First-principles data

Formula  Space group  System  Theory  HSE06 hole effective mass along the lightest direction [m₀]  Largest eigenvalue of the HSE06 hole effective mass tensor [m₀]  Assured hole density-of-states effective mass (HSE06) [m₀]  Nv*K* for holes (HSE06)  Assured Nv*K* for holes (HSE06)  Minimum same-k energy spacing between the topmost valence band and the next near the valence band maximum in HSE06 [eV]
antifluorite dicalcium silicide  -  carriers: holes  HSE  2.55  2.55  23.95  28.7  28.7  0.00
TlPb2BiO4  Pmn21  carriers: holes  HSE  2.06  4.41  5.60  3.3  3.3  0.03